Computed values

crystal & space group & case & theory & remark & ionization potential [eV] \\
\hline
PbBr$_2$ (lead dibromide) & No. 166 & nanosheet, N = 2 layers & r2SCAN+rVV10 & - & 7.26 \\
SnGeO$_4$ & No. 88 & (001) face, 5.4 Å thick & HSE06@PBE & - & 9.10 \\
matlockite-type BaFCl & P4/nmm & (100) surface, 11.1 Å film & DFT (PBE) & - & 6.11 \\
YNbO4 & P21 & (100) surface, 5.2 Å film & DFT (PBE) & - & 6.79 \\
PdSeO$_3$ (palladium(II) selenite) & No. 11 & nanosheet, N = 2 layers & DFT-LDA & - & 5.42 \\
SiSn & No. 186 & (11-20) face, 8.5 Å thick hydrogen-passivated film & DFT (PBEsol) & - & 4.75 \\
MgSnN2 & R3m & (11-20) surface, 5.1 Å film & r2SCAN+rVV10 & - & 5.14 \\
beta-trisilicon tetranitride & - & (0001) face, 4.4 Å thick & vdW-DF-C09 & - & 5.88 \\
HgSe (mercury(II) selenide) & - & (110)-oriented slab, thickness ≈ 9 Å, S substituted for the outermost Se & DFT (PBEsol) & - & 5.51 \\
WS$_3$ (tungsten(VI) sulfide) & No. 130 & nanosheet, 1-layer & PBE+rVV10L & - & 5.82 \\
InTe (indium(II) telluride) & No. 140 & (101) face, 5.4 Å thick & HSEsol & - & 5.00 \\
In$_3$GaTeSe$_3$ & No. 8 & nanosheet, N = 2 layers & optB88-vdW & doubtful & 5.84 \\